First-principles data

* BHF₂(ads) → BHF(ads) + F(ads) on the Rh(100) surface: r2SCAN+rVV10//rev-vdW-DF2 (remark: not checked against measurements) reaction energy with each species adsorbed separately 0.23 eV
* CH₃NC(CH₃)O(ads) → CH₃CNCH₃(ads) + O(ads) on the Cu(111) surface: rev-vdW-DF2 (remark: not checked against measurements) reaction energy with each species adsorbed separately 1.27 eV
* reaction Co(tmeda)(C2H5)Cl* → Co(tmeda)Cl* + C2H5* on Co(0001), tmeda: tetramethylethylenediamine: rev-vdW-DF2 (remark: this method puts whole depositions too far uphill; a pose with a barely broken bond is lower) reaction energy with each species adsorbed separately -0.85 eV
* hydroxyl-terminated hexagonal La₂O₃(0001) with a surface OH density of 10.0 nm⁻², reaction O-H* + AlMe3 → O-AlMe2* + CH4 (first ligand exchange), 1.20 nm² surface cell: HSE06-D3(BJ)//r2SCAN+rVV10 (remark: not checked against measurements; other bonds change too) energy change on going from the separated reactants to the separated products -3.34 eV, reaction energy from separated reactants to adsorbed products, before desorption -3.60 eV, desorption energy E_des (gaseous product) 0.25 eV
* dissociation of adsorbed TiF₃ into adsorbed TiF₂ and F on the Si/Ti-terminated Ti₅Si₃(0001) surface: r2SCAN+rVV10//rev-vdW-DF2 (remark: this method puts whole depositions too far uphill; run without spin, with rev-vdW-DF2's change with spin added; the program warned about an electronic state) reaction energy with each species adsorbed separately -0.44 eV
* phosphosilicate glass (PSG) with P:Si = 1:8 (Si₃₂P₄O₇₄ model), reaction Si-O + H2S → Si-SH + H-O of one molecule with one Si-O bond, lowest of all such bonds tested: r2SCAN on r2SCAN+rVV10 geometries (remark: the same calculation in r2SCAN+rVV10 missed its lab check on reaction energies; the glass is a bond-switching model) reaction energy ΔE referenced to the isolated molecule and the bare glass, negative if favorable 0.38 eV
* ring-opening step cyclo[CCCHCHCH]* → CHCHCHCC* on the Al-terminated Ni₂Al₃(101̄1) surface: optB88-vdW//rev-vdW-DF2 (remark: not checked against measurements) reaction energy with each species adsorbed separately 0.51 eV
* SiBCN glass (H atomic fraction 8%, model stoichiometry Si₂₈B₂₄N₅₄C₈H₁₀), reaction Si-N + CH3OH → Si-OCH3 + H-N of one molecule with one Si-N bond, lowest of all such bonds tested: rev-vdW-DF2 on r2SCAN+rVV10 geometries (remark: the same calculation in r2SCAN+rVV10 missed its lab check on reaction energies; the glass is a bond-switching model; this glass's gap and easiest reactions may be those of defects) reaction energy ΔE referenced to the isolated molecule and the bare glass, negative if favorable -1.91 eV